[HSE06 with spin-orbit coupling] BiBO3 (Cc): HSE06 linear spin-splitting constant α_CBM = 0.78 eV Å, overall proportion of CBM spin polarization along one axis from HSE06 = 89 %, direct–fundamental bandgap difference ΔEg in HSE06 with SOC = 0.15 eV, overall weight of one spin axis in the VB-edge spin texture with the HSE06 hybrid functional = 50 %, valley splitting energy at the top of the valence band with the HSE06 hybrid functional = 0.000 meV, Rashba-like share of the spin pattern at the bottom of the conduction band (HSE06 hybrid functional) = 80 %
[HSE06 with spin-orbit coupling] BaPbBiAsF4 (P3m1): HSE06 linear spin-splitting constant α_CBM = 2.46 eV Å, overall proportion of CBM spin polarization along one axis from HSE06 = 50 %, direct–fundamental bandgap difference ΔEg in HSE06 with SOC = 0.00 eV, overall weight of one spin axis in the VB-edge spin texture with the HSE06 hybrid functional = 50 %, valley splitting energy at the top of the valence band with the HSE06 hybrid functional = 0.000 meV, Rashba-like share of the spin pattern at the bottom of the conduction band (HSE06 hybrid functional) = 100 %
[HSE06 with spin-orbit coupling] BiCO3 (R3m): HSE06 linear spin-splitting constant α_CBM = 0.71 eV Å, overall proportion of CBM spin polarization along one axis from HSE06 = 54 %, direct–fundamental bandgap difference ΔEg in HSE06 with SOC = 0.02 eV, overall weight of one spin axis in the VB-edge spin texture with the HSE06 hybrid functional = 50 %, valley splitting energy at the top of the valence band with the HSE06 hybrid functional = 0.000 meV, Rashba-like share of the spin pattern at the bottom of the conduction band (HSE06 hybrid functional) = 83 %